4H SiC(11-20) on Ia-3 Lu2O3(100) / r²SCAN+rVV10 with HSE06 band edges / valence band step from Lu₂O₃ to SiC 1.74 eV / conduction band step from Lu₂O₃ to SiC -0.84 eV
Fm-3m CsF(100) on I-42d MgGeP2(001) / r²SCAN+rVV10 with HSE06 band edges / valence band step from MgGeP₂ to CsF -4.23 eV / conduction band step from MgGeP₂ to CsF 1.03 eV
film of tetragonal AgAlS₂ (101) on tetragonal CuAlSe₂ (101) / r²SCAN+rVV10 with dielectric-dependent hybrid r²SCAN band edges (remark: not checked against measurements) / valence band step from CuAlSe₂ to AgAlS₂ -1.27 eV / conduction band step from CuAlSe₂ to AgAlS₂ -0.03 eV
film of orthorhombic GeAsSe (001) on rhombohedral KPrO₂ (10-14) / r²SCAN+rVV10 with HSE06 band edges (remark: 4f levels left out) / valence band step from KPrO₂ to GeAsSe -0.46 eV / conduction band step from KPrO₂ to GeAsSe -3.21 eV